We ran HSE06 on r2SCAN geometries (VASP) on Al_Si at the (111) CTB in silicon (Si) (Fd-3m) (q = 0, including its carrier, as in heavily doped material) (remark: not checked against measurements; the cell has little or no gap) and found that its E_seg at the site nearest the fault plane, negative for binding is -0.068 eV.